With r²SCAN, we obtain for zinc interstitial at the P-core 30-degree Shockley partial in AlP in F$\bar{4}$3m (Burgers vector 1/6⟨112⟩, line along ⟨110⟩, glide plane (111), core structure: glide set, with its core atoms paired along the line, one defect per 15.5 Å of line) a nearest-neighbor distance of Zn at the dislocation core, charge state 0 of 2.24 Å, a Löwdin charge on Zn at the dislocation core in charge state 0 of 1.26 e, a lowest-energy site to core center distance (q = 0) of 0.8 Å and a percentage excess in Voronoi volume, in the pristine core, at its preferred site in charge state 0 of 1.9 %. Calculations on the reaction Cu(iPr-amd)* → Cu* + iPr-amd* on Al-terminated θ-CuAl2(001) precovered with 5.5 C2H5 per nm² (1.83 nm² cell, iPr-amd: N,N'-diisopropylacetamidinate) with harmonic transition-state theory on rev-vdW-DF2 (remark: this method missed its lab check on clean surfaces' barriers; the surface itself rearranges; the layer rearranges into a higher form than its reference, and a lower one may exist; an adsorbed state may be short-lived; may be too fast, as any rise to the separated fragments isn't counted) yield a log10 of the forward rate constant in s⁻¹ at 200 °C of 0.7, a log10 of the forward rate constant in s⁻¹ at 300 °C of 2.8 and a log10 of the forward rate constant in s⁻¹ at 400 °C of 4.4. With r²SCAN, we obtain for a Ga atom (bonded to 4 O; 3.51 Å from the defect) at an O vacancy (charge +2; the missing O was bonded to 2 In and 2 Ga; nearest metals Ga at 2.2 Å, In at 2.4 Å, In at 2.5 Å, Ga at 3.0 Å and Ga at 3.3 Å) in amorphous In-Ga-Zn oxide (In:Ga:Zn = 2:3:1) (remark: such values missed their lab check; a learned potential made the glass) a ⁷¹Ga quadrupole coupling C_Q (eQV_zz/h) of 22.6 MHz and an electric-field-gradient (EFG) asymmetry η of 0.48. With ωB97M-V//ωB97X-D3(BJ), we obtain for the gas-phase dissociation ScH(NMe2)2⁺ → Sc(NMe2)2⁺ + H (remark: not checked against measurements) a ΔE of dissociation at 0 K of 1.11 eV.